Simulation summary

| Compound | Symmetry | Functional | Formation energy [eV/atom] |
|---|---|---|---|
| KCu5S3 | P4/nbm | r2SCAN | -0.41 |
| tetragonal CuCrO4 | I-4 | r²SCAN+U | -1.32 |